DFT results

| compound | case | theory | remark | ΔE_B(N 1s) relative to the same site in the perfect lattice [eV] | N 1s core-level binding energy shift relative to the average over N sites in the perfect crystal [eV] |
|---|---|---|---|---|---|
| beta-trisilicon tetranitride | Ta-on-Si substitution (Ta_Si), charge -1, atom: N with 2 Si at 1.68 to 1.70 Å and 1 Ta at 1.99 Å, 2.0 Å from the defect | HSE06 ΔSCF on r²SCAN geometries | such values missed their lab check; the ground state's spin is unsure | -1.12 | -1.42 |